calcite-type aluminium orthoborate (R-3c) by DFT (r2SCAN) -> formation enthalpy -3.0 eV per atom
orthorhombic As2Ba2Zn (Ibam) by r2SCAN+rVV10 -> formation enthalpy -1.2 eV per atom
tetragonal Ag4Cd2Gd3 (I4/mmm) by DFT (r2SCAN) -> formation enthalpy -0.2 eV per atom
orthorhombic Co3Fe3Ga2 (Pmmm) by DFT (r2SCAN) -> formation enthalpy -0.2 eV per atom
orthorhombic MnNaO4V (Pnma) by r2SCAN+U -> formation enthalpy -2.3 eV per atom
rock-salt manganese mononitride (Fm-3m) by DFT (r2SCAN) -> formation enthalpy -0.6 eV per atom
cubic silver(I) hexafluorophosphate (Fm-3m) by DFT (r2SCAN) -> formation enthalpy -2.4 eV per atom
trigonal CoGaMn (P-3m1) by DFT (r2SCAN) -> formation enthalpy -0.2 eV per atom
cubic AuBiLi2 (F-43m) by r2SCAN+rVV10 -> formation enthalpy -0.4 eV per atom